DFT results

Compound, Space group, Method, Highest polar longitudinal frequency [cm-1]
Tl3AsS3, R3m, r2SCAN and r2SCAN+rVV10, 360
Ti3Ni4Bi4, I-42m, DFT-r2SCAN, 272
SrSnO3, Imma, DFT-r2SCAN, 748
Sr4GeP4, P-43n, r2SCAN and r2SCAN+rVV10, 359
MoLa2Te3O12, "Pnma, No. 62", DFT-r2SCAN, 921
LiSi2N3, "Cmc2_1, No. 36", DFT-r2SCAN, 1224
Zn(NO3)2·2H2O, P21/c, r2SCAN and r2SCAN+rVV10, 3639
SiP2Se6, "R3, No. 146", r2SCAN and r2SCAN+rVV10, 496